Simulation summary

Within PBEsol, NaLi2Sc6Nb3N12 in Fmm2 (remark: doubtful) is found to have a hole conductivity effective mass (directional harmonic mean) of 1.165 m₀.

Within PBEsol, Pb substituting for As in Pd3As in P1 (1 in 8) is found to have an energy of substitution of 1.18 eV.

Within mBEEF, Fe5Si in P4/mmm (remark: doubtful: it includes the strain energy of another functional's geometry) is found to have a formation enthalpy of -0.14 eV per atom.

Within r²SCAN+SOC, C substituting for N (site 3 of 6) in ZrTiN2 in P4mm (1 in 24) is found to have a density of states N(E) averaged over approximately EF ± 0.4 eV of 0.388 states/eV per atom.

Within r²SCAN+rVV10, the (111) surface of AuGa2 in Fm-3m (10.5 Å film) is found to have a density of states N(E) averaged over approximately EF ± 0.2 eV of 0.426 states/eV per atom.

Within TASK, a neutral vacant As site (Va_As) in cubic Yb4As3 in I-43d (28-atom supercell) is found to have a density of states N(E) averaged over approximately EF ± 0.4 eV of 0.321 states/eV per atom.

A neutral P-on-Fe antisite in hexagonal MnFeP in P-62m (27-atom cell, from the pure elements) was studied in HSE06 (remark: doubtful: it includes the strain energy of another functional's geometry), where its E_f equals 3.62 eV.

Within TM, a neutral Cd vacancy in Cd2Hg5Te7 in I-4m2 (28-atom cell, from the pure elements) (remark: doubtful: it includes the strain energy of another functional's geometry) is found to have an E_f of 2.28 eV.